methylated amorphous SiO2 (a model of SiOCH), with 2.8 Si-CH3 and 1.4 OH per nm², carrying the product of O-H* + RuCp2 → O-Ru(C5H5)* + CpH, reaction Ru(C5H5)* + H2 → RuH(C5H5)* + H* (with that H on an atom that held the fragment), 1.45 nm² supercell, gas pressure 10 Pa
functional: transition-state theory on HSE06-D3(BJ)//r²SCAN+rVV10
remark: not checked against measurements; one patch of a glass that a learned potential made; the slab may have a lower form
log10(k/s⁻¹) from the adsorbed state at 250 °C: 4.8

clean (110) facet of W, reaction HfCl4 → HfCl4* (between the inhibitors) at a full inhibitor layer of diethyl disulfide (bound by Et2S2 → 2 C2H5S*; 2.7 per nm²), less one molecule per cell,, 1.48 nm² supercell, gas pressure 10 Pa
functional: transition-state theory on optB88-vdW//r²SCAN+rVV10
remark: not checked against measurements; from a constrained structure, not a true saddle; the inhibitors move aside, over an unknown barrier; the top may be a constrained point on the way into the layer; with estimated vibrations
log10(k/s⁻¹) from the adsorbed state at 250 °C: 11.6

amorphous Si3N4 with 4.3×10¹⁴ cm⁻² NH2 and 4.3×10¹⁴ cm⁻² NH, reaction [C2H3O2]* + MoO2(acac)2 → acac* + [C2H3O2]MoO2(acac) (MoO2(acac)2 = bis(acetylacetonato)dioxomolybdenum) at a full inhibitor layer of acetic acid (bound by AcOH + NH2* → C2H3O2* + NH3; 4.3 per nm²), 1.16 nm² supercell, gas pressure 10 Pa
functional: transition-state theory on optB88-vdW//r²SCAN+rVV10
remark: not checked against measurements; a higher saddle may lie on the way; from a constrained structure, not a true saddle; its edge-sharing tetrahedra may be unusually reactive; one patch of a glass that a learned potential made; the slab has a lower form; with estimated vibrations
log10(k/s⁻¹) from the adsorbed state at 250 °C: -18.2

clean (110) facet of Mo, reaction SiH3(NiPr2) → SiH3* + NiPr2* (SiH3(NiPr2) = (diisopropylamino)silane), 1.12 nm² supercell, gas pressure 10 Pa
functional: transition-state theory on optB88-vdW//r²SCAN+rVV10
remark: r2SCAN+rVV10 missed its lab check on sticking probabilities; with estimated vibrations
log10(k/s⁻¹) from the adsorbed state at 250 °C: 7.1

bare Cu(111), reaction Hf(NMe2)4 → Hf(NMe2)3* + NMe2* (Hf(NMe2)4 = tetrakis(dimethylamido)hafnium) at a full inhibitor layer of butyl(dimethylamino)dimethylsilane (bound by SiMe2(nBu)(NMe2) → SiC8H20N* + ½ H2; 1.3 per nm²), 1.48 nm² cell, gas at 10 Pa
functional: transition-state theory on optB88-vdW//r²SCAN+rVV10
remark: not checked against measurements; an unconfirmed saddle; the inhibitors move aside, over an unknown barrier; with estimated vibrations
log10(k/s⁻¹) from the adsorbed state at 250 °C: -1.5

amorphous HfO2 with 6.7 OH per nm², reaction HfCl4 → HfCl3* + Cl* at a full inhibitor layer of ethanethiol (bound by EtSH + OH* → C2H5S* + H2O; 3.3 per nm²), 1.19 nm² cell, gas at 10 Pa
functional: transition-state theory on rev-vdW-DF2//r²SCAN+rVV10
remark: not checked against measurements; from a constrained structure, not a true saddle; one patch of a glass that a learned potential made; the top may be a constrained point on the way into the layer; with estimated vibrations
log10(k/s⁻¹) from the adsorbed state at 250 °C: 2.2

non-crystalline Al2O3 with 7.2 surface OH groups per square nanometer, reaction O-[C4H12NSi]* + MoOF4 → O-MoOF3* + [C4H12NSi]F at a full inhibitor layer of bis(dimethylamino)dimethylsilane (bound by SiMe2(NMe2)2 + H* → SiC4H12N* + C2H7N; 1.8 per nm²), 1.11 nm² supercell, gas pressure 10 Pa
functional: transition-state theory on rev-vdW-DF2//r²SCAN+rVV10
remark: not checked against measurements; from a constrained structure, not a true saddle; one patch of a glass that a learned potential made; other bonds change too; the slab has a lower form; with estimated vibrations
log10(k/s⁻¹) from the adsorbed state at 400 °C: 1.6

bare TiN(100) slab, reaction Mo(PhEt)2 → Mo(PhEt)* + PhEt* (Mo(PhEt)2 = bis(ethylbenzene)molybdenum) at a full inhibitor layer of butanethiol (bound by BuSH → C4H9S* + ½ H2; 5.6 per nm²), less one molecule per cell,, 1.78 nm² supercell, gas pressure 10 Pa
functional: transition-state theory on rev-vdW-DF2//r²SCAN+rVV10
remark: not checked against measurements; from a constrained structure, not a true saddle; its electronic state is in doubt; the inhibitors move aside, over an unknown barrier; the reference layer relaxed to a lower form; with estimated vibrations
log10(k/s⁻¹) from the adsorbed state at 250 °C: -67.5

bare Ru(0001), reaction [C2H3O2]* + Hf(NMe2)4 → NMe2* + [C2H3O2]Hf(NMe2)3* (Hf(NMe2)4 = tetrakis(dimethylamido)hafnium) at a full inhibitor layer of acetic acid (bound by AcOH → C2H3O2* + ½ H2; 7.6 per nm²), less one molecule per cell,, 1.57 nm² cell, gas at 10 Pa
functional: transition-state theory on rev-vdW-DF2//r²SCAN+rVV10
remark: not checked against measurements; with estimated vibrations
log10(k/s⁻¹) from the adsorbed state at 250 °C: -12.8

H-passivated Si(100)-2×1 with each dimer atom bonded to one H, reaction Si-H* + Hf(NMe2)4 → Si-Hf(NMe2)3* + HNMe2 (Hf(NMe2)4 = tetrakis(dimethylamido)hafnium) at a full inhibitor layer of butylphosphonic acid (bound by BuPO3H2 + H* → PC4H10O3* + H2; 5.1 per nm²), 1.18 nm² supercell, gas pressure 10 Pa
functional: transition-state theory on rev-vdW-DF2//r²SCAN+rVV10
remark: not checked against measurements; a surface atom is drawn up, over an unknown barrier; from a constrained structure, not a true saddle; its electronic state is in doubt; other bonds change too; with estimated vibrations
log10(k/s⁻¹) from the adsorbed state at 250 °C: -48.7

non-crystalline TiO2 with 4.1 surface OH groups per square nanometer, reaction Hf(OtBu)4 → Hf(OtBu)3* + OtBu* (Hf(OtBu)4 = tetrakis(tert-butoxo)hafnium), 1.46 nm² supercell, gas pressure 10 Pa
functional: transition-state theory on rev-vdW-DF2//r²SCAN+rVV10
remark: this method missed its lab check on sticking probabilities; crowded by its periodic images; one patch of a glass that a learned potential made
log10(k/s⁻¹) from the adsorbed state at 250 °C: 10.1